Calculations on monoclinic CdAg2SiTeSe3 (Cm) with the study of doping limits (r2SCAN+rVV10, against HSE06's band edges) yield an upper limit of the Fermi level under n-type doping, measured down from the CBM of 0.57 eV, a p-type Fermi level limit above Ev of 0.06 eV and a min(n-type doping limit below CBM, p-type doping limit above VBM) of 0.06 eV.

With DFT (r2SCAN), we obtain for the Co_i defect in tetragonal AgCu (P4/nmm) a difference in total cell magnetic moment (with minus without one interstitial Co atom) of 1.91 μB.

Calculations on orthorhombic ZnMg2O3 (Cmc21) with hybrid DFT (HSE06) yield a calculated minimum vertical gap between the valence and conduction bands of 4.29 eV, a mass per unit volume of 3.79 g/cm3 and an energy relative to competing phases of 57 meV/atom.

Calculations on the (101) tetragonal OsTa2B2 surface (P4/mnc) with BEEF-vdW, on RPBE's structures yield an adsorption energy ΔE_ads of CO calculated with the BEEF-vdW functional of -1.66 eV.

Calculations on cubic HfCa6O8 (Fm-3m) (temperature: 300) with Boltzmann equation in PET-MAD, on a structure that the potential relaxed and DFT didn't yield a mean LTC at room temperature (phonon Boltzmann equation, machine-learned force field) of 7.64 W/m·K, a largest principal value of the lattice thermal conductivity tensor at room temperature (machine learning interatomic potential, phonon BTE) of 7.64 W/m·K, a κL along the lowest-κ direction at room temperature (MLIP, BTE) of 7.64 W/m·K, a max-to-min anisotropy ratio of the phonon thermal conductivity at room temperature from BTE calculations with a machine-learned force field of 1.00, an isotopically pure mean κL at room temperature (MLIP, BTE) of 7.71 W/m·K and an average phonon linewidth-to-frequency ratio at room temperature from the Boltzmann transport equation with a machine-learned interatomic potential of 1.83 %.

With DFT (r2SCAN), we obtain for K2AgVS4 (Fddd) a net spin moment of 0.0 μB per atom.

With DFT (r2SCAN), we obtain for Ni3GaSn2 (P6/mmm) a formation enthalpy of -0.2 eV atom⁻¹.

With DFT (r2SCAN), we obtain for orthorhombic Zr3CTe (Cmcm) a mass per unit volume of 7.28 g/cm3, an energy relative to competing phases of -20 meV/atom, an atomization energy per atom of 6.29 eV atom⁻¹ and a DOS at EF of 0.29 per eV per atom.

Calculations on tetragonal K3NbO8 (I-42m) with r2SCAN+rVV10 yield a G of 21 GPa and a Young's modulus of 54 GPa.

With r2SCAN+rVV10, we obtain for the (001) scheelite-type HfGeO4 surface a semi-local DFT electron affinity (EA) of 3.10 eV and an E_vac − E_VBM (semilocal DFT) of 8.09 eV.

Calculations on hexagonal NiZr5Sb3 (P63/mcm) (face: (1 0 0), rich: Sb) with DFT (PBEsol) yield a surface energy of the most stable (100) termination in the Sb-rich limit of 1.25 J/m^2.

With r2SCAN+rVV10, averaged at 300 K, we obtain for Cu2CdSiTeSe3 (Cm) an average hole effective mass of 0.68 mₑ.

With DFT (r2SCAN), we obtain for rhombohedral Ga2AgLi2 (R-3m) a cell volume per atom of 15 A^3/atom.

Calculations on Sr2ThO4 (Pbam) with DFT (r2SCAN) yield a particle elongation (Gibbs–Wulff construction) of 1.004, a flatness of the Wulff construction of 1.04, a Wulff area ratio A_{hkl}/A_total for the dominant form of 33 %, an average surface energy γ_avg of the Wulff particle of 0.95 J/m^2, a formation energy of a 5-nanometer particle of -3.340 eV atom⁻¹ and a particle sphericity from the Wulff construction of 0.93.

Calculations on the (001) tetragonal Bi4Sc5Se surface (I4/mmm) with DFT (r2SCAN) (remark: on the second side of (001), C next to Sc, O to Bi and Sc) yield a dissociative chemisorption energy of CO2 with fragments on neighbouring sites at the r²SCAN level of -0.38 eV.

With DFT (r2SCAN), we obtain for the (110) Heusler InZrCu2 surface (remark: on (110), with the saddle 0.27 eV below the gas) a r²SCAN barrier height Eb for dissociative chemisorption of gaseous NH3 of 0.00 eV.